Calculated properties

crystal, case, functional, remark, result
S substituting for Si at the (011) twin boundary in C54 TiSi2, "most stable site, one solute atom per 1.13 nm², with a the shortest axis and c the longest", r²SCAN, -, distance between the sulfur solute and its closest titanium neighbor 2.46 Å; distance between the sulfur solute and its closest silicon neighbor 2.60 Å; net Bader charge of the S solute -1.16 e; Voronoi atomic volume of segregated S 14.8 Å3
S substituting for Si at the coherent interface of C54 TiSi2(001) with O-terminated α-quartz SiO2(0001), "most stable site, one solute atom per 0.59 nm², matched at 1:1 surface cells, rotated by 0.1°, SiO2 strained by -2.9% and -3.4%, with a the shortest axis and c the longest", r²SCAN, "an idealized interface, with no sites tried inside the SiO2", distance between the sulfur solute and its closest titanium neighbor 2.54 Å; distance between the sulfur solute and its closest silicon neighbor 2.77 Å; distance between the sulfur solute and its closest oxygen neighbor 3.35 Å; net Bader charge of the S solute -1.08 e; Voronoi atomic volume of segregated S 19.2 Å3